Computed values

rhombohedral Mg6O12SeTe (R-3) was studied in PBE (remark: doubtful: it includes the strain energy of another functional's geometry), where its energy of mixing from Mg3TeO6 and Mg3SeO6 in the R-3 structure equals 11.08 meV/atom.